{"formula": "CuGaO₆Sc₂Zn", "sg": "P2/m, monoclinic", "xc": "DFT-r2SCAN", "net magnetic moment [μB/atom]": 0.0}
{"formula": "AlLiNbSc", "sg": "F4̄3m, cubic", "xc": "DFT-r2SCAN", "net magnetic moment [μB/atom]": 0.0}
{"formula": "MoN₃TiV", "sg": "P2₁/m, monoclinic", "xc": "DFT-r2SCAN", "density [g/cm³]": 7.08, "energy above competing phases [meV/atom]": 92, "cohesive energy [eV/atom]": 6.09, "states at Fermi level [per eV per atom]": 0.29}
{"formula": "Na2NiRh3Si4", "sg": "Pmm2", "case": "(001) surface, no spin", "xc": "r²SCAN+rVV10", "surface energy [J/m2]": 0.4}
{"formula": "BBeTi(101̄3) surface", "sg": "P6₃/mmc, hexagonal", "xc": "DFT-r2SCAN", "surface energy [J/m2]": 3.0}
{"formula": "B₅MgO₁₀Tl", "sg": "P2₁/c, monoclinic", "xc": "DFT-HSE06", "calculated band gap [eV]": 3.4}
{"formula": "SrBe4SnO7", "sg": "P63mc", "xc": "r²SCAN+rVV10", "formation energy [eV/atom]": -2.9}
{"formula": "Li2NiZnAs2", "sg": "P-4m2", "xc": "r²SCAN+rVV10", "net magnetic moment [μB/atom]": 0.0}
{"formula": "CaZnPbAs2", "sg": "R-3m", "xc": "HSE06 with spin-orbit coupling", "band gap by HSE06 with spin-orbit coupling [eV]": 0.20, "inversion energy by HSE06 (negative if inverted) [eV]": 0.20}
{"formula": "calcium ferrite-type MgAl2O4", "sg": "Pnma", "xc": "r²SCAN, of the electrons alone, at long wavelengths", "refractive index": 1.757, "birefringence": 0.011, "lab value": "MgAl2O4 (cubic spinel, Fd-3m): refractive index = 1.72 (ceramic)"}
{"formula": "Cs₂Pd₉Pt₄Rh₂Te₃₀", "sg": "P3̄1m, trigonal", "xc": "DFT-r2SCAN", "density [g/cm³]": 7.84, "energy above competing phases [meV/atom]": 26, "cohesive energy [eV/atom]": 3.41, "states at Fermi level [per eV per atom]": 0.34}
{"formula": "Cs6Pb5GaBr18", "sg": "P-1", "case": "(01-1) surface", "xc": "r²SCAN+rVV10", "remark": "perhaps lowered by a distortion", "surface energy [J/m2]": 0.2}
{"formula": "Al₂BiO₆Sb", "sg": "P4/m, tetragonal", "xc": "DFT-HSE06", "calculated least direct gap [eV]": 3.14}
{"formula": "O₇Si₂Y₂", "sg": "Pcca, orthorhombic", "xc": "DFT-PBEsol", "net magnetic moment [μB/atom]": 0.0}
{"formula": "Ag₂CsTe₂", "sg": "Pnma, orthorhombic", "xc": "DFT-r2SCAN", "volume [Å³/atom]": 32}
{"formula": "Hg₂MgS₄Zn", "sg": "I4̄2m, tetragonal", "xc": "r²SCAN+rVV10", "net magnetic moment [μB/atom]": 0.0}